YFe₂SiGe in I4mm, #107; HSE06 hybrid DFT (remark: doubtful: it relaxed to a cell whose proportions differ from the given one's by over 8%); computed E_gap: 0.00 eV
ZnRuAs in P-62m, #189; DFT-LDA; computed E_gap: 0.00 eV
Sb2S3 in P21/c; HSE06+D3(BJ); computed direct band gap: 2.343 eV [experiment: Sb2S3 (Pnma): smallest direct gap = 1.72 eV (single crystal, optical absorption)]
Zn₃ScAlS₆ in R3m, #160; HISS; computed E_gap: 1.06 eV
Hg₃CdSe₂Te₂ in R3m, #160; HSE12; volume: 32.1 A^3/atom
In₂Ga₂N₃As in P3m1, #156; HSE03; electronic DOS in a window of about ±0.2 eV centered on the Fermi energy: 0.059 states/eV per atom
CaPd₂As₃P in Imm2, #44; r2SCAN meta-GGA; volume: 21.7 A^3/atom
CuPt-type PdAg; r²SCAN+rVV10; computed E_gap: 0.00 eV
zinc-blende CdS in F-43m, +1% uniaxial strain along [001]; r²SCAN50; computed E_gap: 4.57 eV [experiment: unstrained CdS (cubic, F-43m): band gap = 2.48 eV]
BaV₂P₂ in I4/mmm, #139; GGA-PBEsol; lowest optical phonon frequency at Γ (imaginary shown as negative): 106.8 cm⁻¹; phonon-limited basal-plane resistivity at room temperature: 24.21 μΩ-cm; phonon-limited electrical resistivity ρc at room temperature: 82.09 μΩ-cm; electron-phonon coupling constant λ: 0.390; electronic MFP λe (T = 300 K): 5.550 nm
Mg₃TiRh₄ in P4/mmm, #123; GGA-PBEsol; computed E_gap: 0.00 eV
SrMg₂N₂ in P-3m1, #164, +2% (0001) biaxial strain; AM05; strain energy Es: 7.066 meV atom⁻¹; half-trace of the in-plane stress tensor (compression negative): 3.944 GPa
CaV2PdO8 in P-3; GGA-PBEsol (remark: doubtful: two programs disagree under PBEsol); double refraction (ne − no): -0.322
TaOs₂In in Fm-3m, #225; GGA-PBEsol; ΔHf: -0.03 eV atom⁻¹
SbAlB₂P₄ in Pm, #6; GGA-PBEsol; ΔHf: 0.08 eV atom⁻¹
GaSiO₃ in P-31m, #162, under +0.75% shear between [0001] and [11-20]; r²SCAN+D4 (remark: without LO-TO splitting); highest optical phonon frequency at Γ: 834 cm⁻¹